{"formula": "amorphous In-Ga-Zn oxide (In:Ga:Zn = 10:1:1)", "case": "In atom (bonded to 6 O; 3.23 Å from the defect) at an O vacancy holding one H (charge -1; as H on metal; the missing O was bonded to 3 In and 1 Zn; nearest metals In at 1.7 Å, In at 2.0 Å, In at 2.3 Å, In at 3.5 Å and In at 3.9 Å)", "xc": "r2SCAN", "remark": "not checked against measurements; a learned potential made the glass; it may ionize in a larger cell; metals trap two of the electrons, and in HSE06 such forms are almost never as stable as charge +1; without the cell's charged background, about 0.2 eV higher per unit of positive charge; with the core hole its sign may differ", "initial-state In 1s core-level shift (CLS) from the mean In binding energy in the defect-free film [eV]": -0.19, "In 1s BE shift (initial state only, same atom, defective minus pristine) [eV]": -0.02}
{"formula": "the gas-phase dissociative electron attachment e⁻ + AlH(OSiMe3) → Al(OSiMe3) + H⁻", "xc": "ωB97M-V//ωB97X-D3(BJ)", "remark": "not checked against measurements", "0 K thermochemical limit for the reaction [eV]": 0.52}